| compound | space group | functional | σ$_{abs}$/V for a small spherical nanoparticle in water at λ = 400–700 nm [μm²/μm³] | σ$_{abs}$/V for a small spherical nanoparticle in water at λ = 700–1350 nm [μm²/μm³] |
|---|---|---|---|---|
| Y2PdAl6Si4 | R-3m | r2SCAN | 12 | 5.8 |
| Ca4ZrTa3N8 | R-3m | r2SCAN | 10 | 26 |
| SrCo$_{3}$Si$_{2}$ | #191 | r2SCAN | 25 | 6.0 |
| Hf$_{4}$IrCu | #65 | r2SCAN | 14 | 4.7 |